{"compound": "YRu2Ge2", "space_group": "I4/mmm", "method": "DFT (r2SCAN)", "shear modulus [GPa]": 67, "elastic modulus (E) [GPa]": 175}